Simulation summary

1. hydroxylated (-111) surface of monoclinic HfO2 with 2.3 terminal OH/nm² and 2.3 bridging OH/nm², band of the Hf-O stretch of OH bonded to two Hf (mixed with the bend of OH bonded to two Hf; the higher in wavenumber of 2 such; one mode per cell) at the reacting site after the step O-H* + HfBr4 → O-HfBr3* + HBr, 1.3 nm² per periodic cell: rev-vdW-DF2 (remark: the product may have lower forms) average length of the stretching bonds 2.060 Å
2. regular Si-O bond near the interface of SiO2 on Si(001), 0.7 Å into the amorphous SiO2 from interface 1, total charge 0, reaction: Si-O + NH3 → Si-NH2 + H-O: HISS + transition-state theory with a kT/h prefactor (remark: one path at one site in one model; the bonds that change differ from those named; not checked against measurements) log10 of the zero-point-energy-corrected forward reaction frequency in Hz (s⁻¹) at 125 °C -18.5, log10 of the zero-point-energy-corrected forward reaction frequency in Hz (s⁻¹) at 400 °C -5.4, log10(k_rev/s⁻¹) with zero-point energy correction at 125 °C 4.6, log10(k_rev/s⁻¹) with zero-point energy correction at 400 °C 8.2
3. sigma-5 (210)[001] symmetric tilt grain boundary in fcc Ag with H impurity, areal solute density 1/0.75 nm⁻²: RPBE (remark: the same calculation in r2SCAN missed its lab check) segregation energy at the most stable site, relative to an interstitial site in bulk Ag (negative = favorable segregation) -0.14 eV
4. amorphous mixed oxide of indium, gallium and zinc in the atomic proportions 3:1:2, In atom (with a share of the trapped electrons; neighbours O at 2.16, 2.30, 2.44, 2.47 and 2.56 Å; nearest metal Zn at 2.69 Å; 1.86 Å from the defect) at an O vacancy holding one H (charge -1; as H on metal; the missing O was bonded to 1 In and 2 Zn; nearest metals Zn at 1.8 Å, In at 1.9 Å, Zn at 1.9 Å, In at 3.1 Å and Ga at 3.5 Å): r2SCAN (remark: such values missed their lab check, which had only other elements; a learned potential made the glass; it may ionize in a larger cell; metals trap two of the electrons, and in HSE06 such forms are almost never as stable as charge +1) quadrupole coupling constant C_Q of ¹¹⁵In -416 MHz, asymmetry parameter η of the electric field gradient tensor 0.21
5. galena (PbS) [Fm-3m], interstitial Ni, with the pure elements as reservoirs: r²SCAN+rVV10 with HSE06 band edges (remark: a lower state may be missing; not checked against measurements) midgap formation energy 1.29 eV, most stable charge state with the Fermi level at midgap 0.00 e
6. an antiparallel bilayer of CdI2-type CaCl2 in AbC AcB stacking, sites lettered from the bottom, anions in capitals: r²SCAN+rVV10 interlayer spacing d (between the facing atomic planes) 2.930 Å, frequency of the shearing vibration between rigid layers 22.9 1/cm, interlayer breathing mode frequency in the rigid-layer approximation 39.5 1/cm
7. reactant-side complex in the gas-phase protolytic ligand exchange ScBr3 + (CH3)3CNH2 → Sc((CH3)3CNH)Br2 + HBr, singlet spin state: ωB97X-D3(BJ) r(Sc–Br) of the scissile bond 2.45 Å, MBO(Sc–Br) for the bond broken during the reaction 1.04, r(H–N) of the scissile bond 1.02 Å, MBO(H–N) for the bond broken during the reaction 0.95, r_Sc–N (bond formed during the reaction) 2.24 Å, Mayer bond index of the Sc-N bond that the reaction creates 0.46
8. α-Al2O3, C substituting for O paired with Cu at an interstitial site (C_O–Cu_i), lowest-energy configuration for each charge state: DD-r²SCAN (remark: the spin is unsure; the supercell may bias an open shell's anisotropy; not checked against measurements) lowest principal value of the elastic dipole tensor for q = +1, EF = E_VBM (positive = expansive) 14.8 eV, median eigenvalue of Pij for q = +1 and EF = Ev (positive = lattice expansion) 17.0 eV, largest principal elastic dipole component, q = +1, Fermi level referenced to and set at the VBM (positive sign for lattice dilation) 42.9 eV
9. Al7BN8 [Cm], Sr substituting for B (Sr_B), alloy with an ordered atomic arrangement: DD-RSH-CAM d_min(Sr–N), q = -1 2.35 Å, Sr displacement from the ideal lattice site, charge state -1 0.13 Å
10. amorphous Ga-Zn mixed oxide with a molar Ga-to-Zn ratio of 1:5, O atom (bonded to 4 Zn; 3.62 Å from the defect) at an O vacancy (charge 0; the missing O was bonded to 1 Ga and 3 Zn; nearest metals Zn at 1.5 Å, Zn at 1.6 Å, Zn at 1.6 Å, Ga at 2.6 Å and Zn at 3.2 Å): HSE06 on r²SCAN geometries (remark: such values missed their lab check; a learned potential made the glass) electric quadrupole coupling constant C_Q of the O-17 nucleus 2.78 MHz
11. α-GaN, Fe substituting for Ga paired with Li at an interstitial site (Fe_Ga–Li_i), charge 0, spin 2, about Cs symmetry, nucleus: Ga with 4 N at 1.91 to 1.96 Å, 3.15 Å from the atom with the most spin, mean of 2 alike: HSE06 (remark: the isotropic part lacks core polarization) isotropic hyperfine parameter a(⁶⁹Ga) 10.3 MHz, ⁶⁹Ga anisotropic hyperfine parameter b (A∥ = a + 2b) 0.95 MHz
12. Cu [Fm-3m], A-step kink (close-packed edge, square microfacet) on (111) terraces, using the kinked (659) surface without reconstruction, kink separation 8.8 Å, terraces of width 8.3 Å: PBEsol (remark: the same calculation in r2SCAN+rVV10 missed its lab check) average thermal kink spacing estimated at 25 °C for non-interacting kinks 36 nm
13. O vacancy with added 2 H near the interface of HfO2/SiO2 on Si(001) (model 2), depth 0.0 Å in the Si, upper (001) face against SiO2, interface 1: HISS (remark: one site in one model; not checked against measurements) passivation energy relative to H2 molecules (negative if exothermic) with the Fermi level at Si midgap -0.40 eV
14. oxidative addition Co(CH2CHCH2)(CO)2(g) + CH4(g) → CoH(CH2CHCH2)(CH3)(CO)2(g): ωB97X-D3(BJ) (remark: a species has a lower, rearranged form; the path may end in a higher isomer of the product) Hirshfeld partial charge on Co in the reaction product 0.03 e
15. wurtzite AlN, Ga substituting for Al paired with a N interstitial (Ga_Al–N_i), charge +2, spin 1/2, about C1 symmetry, nucleus: N with 4 Al at 1.85 to 1.91 Å, 2.85 Å from the atom with the most spin: r²SCAN on HSE06 geometries ¹⁴N nuclear quadrupole coupling constant 0.30 MHz, Voronoi spin population of the atom 0.028 electrons
16. uncoated RuAl(110) substrate, ordered monolayer of the alkyne C12H5F17 (R-C≡CH → RCC* + ½ H2, R = 1H,1H,2H,2H-perfluorodecyl), coverage 2.66 molecules nm⁻², 1 per surface cell: rev-vdW-DF2 (remark: not checked against measurements; r2SCAN+rVV10's magnetism here may be an artefact) reaction energy per molecule relative to the uncoated surface and gas-phase molecules (negative = favorable) -2.98 eV, grafting energy per unit area from the vapour onto the ungrafted surface (negative = favourable) -7.9 eV/nm², surface work function prior to functionalisation 4.94 eV
17. Ruddlesden-Popper Sr4Ti3O10 with 2 Ti replaced by Sn per 2 formula units, lowest-energy configuration located, stress-free, space-group symmetry P21/c, ideal Ruddlesden-Popper axes with a ≤ b, clamped single domain at 0 K: PBEsol (remark: the same calculation in r2SCAN+rVV10 missed its lab check; the Ruddlesden-Popper cell can't hold tilts that may lower it; functionals give different space groups) lowest principal static dielectric constant 22.2, principal static dielectric constant ε2 (ε1 ≤ ε2 ≤ ε3) 128, maximum principal static relative permittivity 129
18. amorphous mixed oxide of indium, gallium and zinc in the atomic proportions 10:1:1, O atom (bonded to 4 In; 3.59 Å from the defect) at an O vacancy (charge +2; the missing O was bonded to 4 In; nearest metals In at 2.1 Å, In at 2.2 Å, In at 2.5 Å, In at 2.6 Å and Zn at 3.4 Å): r2SCAN (remark: such values missed their lab check; a learned potential made the glass) electric quadrupole coupling constant C_Q of the O-17 nucleus 2.47 MHz, asymmetry parameter η of the electric field gradient tensor 0.29
19. α-CaF2, Co at an interstitial site (Co_i): r²SCAN with HSE06 band edges (remark: a lower state may be missing; a further charge may be stable) lowest stable charge state -2 e
20. aqueous cleavage of the Ge-Si bond of GeH2-Si on an edge of a ten-atom cage cut from silicon and capped with H, as on a (100) face, with Si elsewhere (a cluster model of SiGe) by water, direct pathway with no adduct intermediate, in pure water, 3 extra water molecules treated explicitly: ωB97M-V/SMD//B3LYP-D4 (remark: this method missed its lab check; rough, as its top isn't a saddle; ωB97M-V's barriers for Ge and SiGe are far above those from measured etch rates) Gibbs free energy barrier at 25 °C (largest rise from the reactants or any preceding minimum) 172.8 kJ mol⁻¹, log10 of the pseudo-first-order Eyring rate constant per bond in s⁻¹ at 25 °C in pure water -17.5
21. intermediate 2 of the aqueous Si(OH)2F-OSi(OH)3 + H3PO4 reaction (Si-O bond breaking, cluster model of SiO2), 6 further explicit waters, etchant at 1 mol/L, associative path; at this point: adduct: B3LYP-D4/C-PCM Si–O distance to the leaving group 2.009 Å
22. gas-phase dissociative ionization e⁻ + InF3(OMe2) → InF2(OMe2) + F⁺ + 2 e⁻: CCSD(T)//ωB97X-D3(BJ) (remark: not checked against measurements) thermodynamic threshold energy at 0 K 22.14 eV
23. adsorbate-free Ru(0001), band of the skeletal bend at Ru bonded to C and 9 Ru (mixed with the skeletal bend at CH2 bonded to C and three Ru; antisymmetric Ru-C stretch of CH2 bonded to C and three Ru; one mode per cell) at the reacting site before the step Et* → CH2=CH2* + H* (earlier: Et is adsorbed alone), 1.0 nm² per periodic cell: rev-vdW-DF2 (remark: such values missed their lab check in r2SCAN+rVV10) harmonic frequency 308 1/cm
24. amorphous sp²-bonded BN, reaction B-N + HBr → B-Br + H-N of one molecule with one B-N bond, at one 1.44 Å bond picked for a low transition state, with the attacked B bonded to 3 N, and the leaving N to 3 B at angles of 106° and 112° to the bond: r²SCAN on r²SCAN+rVV10 geometries (remark: the same calculation in r2SCAN+rVV10 missed its lab check on reaction energies; the glass is a bond-switching model; the molecule falls apart with no barrier; the attacked bond doesn't fully break) ΔE_rxn (vs. free molecule + empty glass, negative = favourable) -0.82 eV
25. MoO2I2 on Si/Mo(321) at an Si precoverage of 5.4 atoms/nm², slab cell with a surface area of 1.11 nm²: rev-vdW-DF2 (remark: it may split as it lands) shortest bond from adsorbate Mo to surface Mo 2.55 Å, nearest surface Si distance from adsorbate Mo 2.89 Å, nearest surface Mo distance from adsorbate I 2.85 Å, nearest surface Si distance from adsorbate O 1.68 Å, nearest surface Mo distance from adsorbate O 2.18 Å, largest Mo-I bond length inside the adsorbate 2.83 Å
26. α-cristobalite SiO2(101) with a single-silanol density of 4.9 nm⁻², band of the Si-O stretch of OH bonded to Si (mixed with the motion of the slab's own bonds; the higher in wavenumber of 2 such; one mode per cell) at the reacting site after the step O-H* + SiH3(NiPr2) → O-SiH3* + HNiPr2, 1.6 nm² per periodic cell: r²SCAN+rVV10 (remark: not checked against measurements; the product may have lower forms) IR intensity per cell with the field normal to the surface 9.4 km/mol
27. amorphous mixed oxide of indium, gallium and zinc in the atomic proportions 1:4:1, O atom (bonded to 1 In and 2 Ga; 2.76 Å from the defect) at an O vacancy (charge 0; the missing O was bonded to 1 In and 2 Ga; nearest metals Ga at 1.3 Å, In at 1.9 Å, Ga at 2.0 Å, Zn at 3.3 Å and Ga at 3.4 Å): r2SCAN (remark: such values missed their lab check; a learned potential made the glass) electric quadrupole coupling constant C_Q of the O-17 nucleus 5.16 MHz, asymmetry parameter η of the electric field gradient tensor 0.39
28. the aqueous cleavage of the Si-O bond of SiF3-OHf(OH)3 (a cluster model of a silicate of Hf) by acid hydrolysis with H3O⁺, 3 further explicit waters, etchant at 1 mol/L, associative path: LC-ωPBE-D3(BJ)/SMD//B3LYP-D4 (remark: this method missed its lab check; the change with temperature is unreliable; the metal has fewer neighbors than in many solids, so may react far more easily than its film; the metal may hold too few waters; forms with a further bridge, which can be much lower, were left out) log10(k_Eyring/s⁻¹) per bond at 80 °C with 1 mol/L etchant 6.6, log10(k_Eyring/s⁻¹) per bond at 160 °C with 1 mol/L etchant 7.6
29. Co [P63/mmc], randomly distributed B interstitials, c = 6.2/100 per lattice site, FM starting guess: LDA on PBEsol geometries (remark: many defects may have changed form on relaxing; not fully relaxed) mean absolute local magnetic moment 1.34 μB, largest absolute magnetic moment on any atom 1.61 μB
30. amorphous mixed oxide of indium, gallium and zinc in the atomic proportions 4:1:1, O atom (bonded to 3 In; 3.86 Å from the defect) at an O vacancy with one H 4.0 Å away (charge -1; as H on metal; the missing O was bonded to 4 In; the metals nearest to the vacant site are In at 1.7 Å, In at 1.9 Å, In at 2.0 Å, Zn at 3.7 Å and Ga at 3.8 Å): LAK on r²SCAN geometries (remark: such values missed their lab check; a learned potential made the glass; metals trap two of the electrons, and in HSE06 such forms are almost never as stable as charge +1) electric quadrupole coupling constant C_Q of the O-17 nucleus 3.34 MHz
31. diamond cubic Si, substitutional Au impurity paired with Mn at an interstitial site (Au_Si–Mn_i), charge 0, spin 2, about Cs symmetry, nucleus: Mn with 9 Si at 2.50 to 2.77 Å and 1 Au at 2.54 Å, part of the defect and with the most spin: r²SCAN on HSE06 geometries (remark: transition-metal guests' couplings missed their lab check; sensitive to the k-mesh; rough, as it's sensitive to the k-mesh; the orbital term is left out, and may be large) ⁵⁵Mn Fermi contact parameter 11.0 MHz, dipolar part T of the ⁵⁵Mn hyperfine interaction (A∥ = a_iso + 2T) 3.70 MHz
32. gas-phase dissociative ionization e⁻ + Se(tBu)2 → Se(tBu)⁺ + tBu + 2 e⁻: PBE0-D3(BJ)//ωB97X-D3(BJ) (remark: not checked against measurements) thermodynamic threshold energy at 0 K 10.55 eV